DFT results

Calculations on Ba2Ni2Si3Ge (Pm) with r2SCAN yield a density of states within about 0.4 eV of the Fermi level of 0.545 states/eV per atom. With TASK, we obtain for a neutral vacancy on the iridium sublattice (next to 8 Al and 2 Pt) in Al₈CuPtIr₂ (#89) (24-atom host supercell) a density of states within about 0.4 eV of the Fermi level of 0.328 states/eV per atom. With r2SCAN+rVV10, we obtain for Hf6HgPb2 (P-62m) a density of states within about 0.4 eV of the Fermi level of 0.633 states/eV per atom. With r2SCAN-L, we obtain for Au8Sn2SiGeSb4 (C2/m) a density of states within about 0.4 eV of the Fermi level of 0.417 states/eV per atom.